Calculated properties

Compound; Theory; Remark; Result
gas-phase dissociative electron attachment e⁻ + SiMe(OEt)2 → SiMe(OEt) + OEt⁻; ωB97M-V//ωB97X-D3(BJ); not checked against measurements; thermochemical threshold energy at 0 K 1.58 eV
gas-phase reaction BCl2(NHEt) → BCl2 + NHEt; PBE0-D3(BJ); -; "B-N distance to the leaving ligand in the reactant 1.383 Å; total Wiberg-Mayer bond order to the leaving ligand 1.34; relaxed force constant of the bond that breaks 687 N/m; Bader charge on the leaving ligand in the reactant -0.68 e; electronic dissociation energy to unrelaxed fragments 567 kJ/mol"